Computed values

Compound; Functional; Remark; Energy at the step's foot relative to the terrace [eV]
a single Ta adatom at a close-packed step of Rh(100); RPBE; -; -0.380
lone Ir adatom at a step of V(110) whose edge runs along a close-packed row; RPBE; -; -0.489
isolated Al adatom at an W-alloyed A-type step edge on Al(111) (W in alternate edge sites); RPBE; "the adatom is metastable, as it's lower once it enters or rearranges the surface; probably depends on the cell's size; the added element's arrangement is assumed"; -1.112
lone Cu adatom at a step of Pd(100) whose edge runs along a close-packed row; PBEsol; -; -0.329
one adsorbed zirconium atom at a step with a triangular microfacet (B type) on the (111) surface of platinum; RPBE; the adatom is metastable, as it's lower once it enters or rearranges the surface; -0.951